First-principles data

At the ωB97X-D3(BJ) level, gaseous RuCl(CO)4⁻ (singlet, anion of: tetracarbonylchlororuthenium) shows a zero-point energy E_ZP of 0.920 eV.
At the ωB97X-D3(BJ) level, gaseous TeBr2 (name: tellurium dibromide) shows a zero-point energy E_ZP of 0.040 eV.
According to ωB97X-D3(BJ), gaseous Hf(MeCp)2(OMe)⁺ (singlet, cation of: methoxobis(methylcyclopentadienyl)hafnium) has a zero-point energy E_ZP of 7.305 eV.
According to ωB97X-D3(BJ), gaseous Si(CF3)Cl⁺ (doublet, cation of: chloro(trifluoromethyl)silicon) has a zero-point energy E_ZP of 0.426 eV, a lowest harmonic vibrational wavenumber of 32 cm-1 and a harmonic wavenumber of the highest-frequency mode of 1306 cm-1.
According to ωB97X-D3(BJ), gaseous SbOF2⁺ (triplet, cation of: difluorooxoantimony) (remark: a ground state's spin is unsure) has a zero-point energy E_ZP of 0.131 eV.
According to ωB97X-D3(BJ), gaseous BCl2(Me-amd)⁺ (doublet, cation of: dichloro(N,N'-dimethylacetamidinato)borane) has a zero-point energy E_ZP of 3.758 eV.
According to ωB97X-D3(BJ), gaseous ZrCl3(OSiMe3)⁺ (doublet, cation of: trichloro(trimethylsiloxo)zirconium) has a zero-point energy E_ZP of 3.186 eV.
At the ωB97X-D3(BJ) level, gaseous TiCl3(OEt)⁺ (doublet, cation of: trichloro(ethoxo)titanium) (remark: the ion is at best metastable) shows a zero-point energy E_ZP of 1.931 eV.
According to ωB97X-D3(BJ), gaseous Te(NHMe)2 (name: bis(methylamido)tellurium) has a zero-point energy E_ZP of 2.962 eV.
According to ωB97X-D3(BJ), gaseous TaF2⁺ (triplet, cation of: tantalum difluoride) has a zero-point energy E_ZP of 0.105 eV.
At the ωB97X-D3(BJ) level, gaseous VO(NH2)2 (name: diamidooxovanadium) shows a zero-point energy E_ZP of 1.465 eV, a lowest harmonic vibrational wavenumber of 114 cm-1 and a harmonic wavenumber of the highest-frequency mode of 3662 cm-1.
According to ωB97X-D3(BJ), gaseous YCl3(SMe2)⁺ (doublet, cation of: trichloro(dimethyl sulfide)yttrium) has a zero-point energy E_ZP of 2.195 eV.